Ti2AlSi2 (P4/mbm) | DFT-r2SCAN | saturation magnetization: 0.15 T | spin polarization of the density of states at the Fermi level: 5 %
Y3CuAu2 (P-3m1) | DFT-r2SCAN | mean Bader charge on yttrium atoms: 1.67 e | mean Bader charge on copper atoms: -1.22 e | mean Bader charge on gold atoms: -1.89 e